With HSE06 hybrid DFT, we obtain for Mo₄Si₂CN (P3̄m1) a lowest optical phonon at the zone centre (negative if imaginary) of 35.70 cm⁻¹.